Computed values

[r2SCAN+rVV10] BaCuScTe2Se [Cmcm]: field gradient Vzz (Te) = 7.22 ×10²¹ V/m², field gradient's asymmetry (Te) = 0.36, field gradient Vzz (Se) = 6.53 ×10²¹ V/m², field gradient's asymmetry (Se) = 0.04
[r2SCAN] La2ThS5 [Pnma]: field gradient Vzz (La) = 7.43 ×10²¹ V/m², field gradient's asymmetry (La) = 0.57, quadrupole coupling size (La) = 37.0 MHz, highest NQR line (La) = 7.66 MHz, field gradient Vzz (Th) = 13.7 ×10²¹ V/m², field gradient's asymmetry (Th) = 0.61
[r2SCAN] RbCoNbS3 [P21/m]: field gradient Vzz (Rb) = -5.68 ×10²¹ V/m², field gradient's asymmetry (Rb) = 0.53, quadrupole coupling size (Rb) = 18.3 MHz, highest NQR line (Rb) = 9.59 MHz, field gradient Vzz (Co) = 3.74 ×10²¹ V/m², field gradient's asymmetry (Co) = 0.69
[r2SCAN] KSrReH9 [Pnma]: field gradient Vzz (K) = -0.86 ×10²¹ V/m², field gradient's asymmetry (K) = 0.46, quadrupole coupling size (K) = 1.26 MHz, highest NQR line (K) = 0.651 MHz, field gradient Vzz (Sr) = -3.62 ×10²¹ V/m², field gradient's asymmetry (Sr) = 0.26
[r2SCAN] V5Ni4P4 [I4/m]: field gradient Vzz (Ni) = -2.44 ×10²¹ V/m², field gradient's asymmetry (Ni) = 0.58, quadrupole coupling size (Ni) = 9.56 MHz, highest NQR line (Ni) = 5.04 MHz, field gradient Vzz (P) = 1.34 ×10²¹ V/m², field gradient's asymmetry (P) = 0.86
[r2SCAN] Sc4BiP2 [Cmcm]: field gradient Vzz (Bi) = -24.9 ×10²¹ V/m², field gradient's asymmetry (Bi) = 0.26, quadrupole coupling size (Bi) = 254 MHz, highest NQR line (Bi) = 42.2 MHz, field gradient Vzz (P) = -0.98 ×10²¹ V/m², field gradient's asymmetry (P) = 0.10
[r2SCAN] ScHfZr2O [P4/mmm]: field gradient Vzz (Sc) = -1.16 ×10²¹ V/m², field gradient's asymmetry (Sc) = 0.00, quadrupole coupling size (Sc) = 6.16 MHz, highest NQR line (Sc) = 1.32 MHz, field gradient Vzz (Hf) = 2.81 ×10²¹ V/m², field gradient's asymmetry (Hf) = 0.00
[r2SCAN] Ce2Zn6Ge3 [P-62m]: field gradient Vzz (Ge) = 4.95 ×10²¹ V/m², field gradient's asymmetry (Ge) = 0.02, quadrupole coupling size (Ge) = 23.4 MHz, highest NQR line (Ge) = 3.91 MHz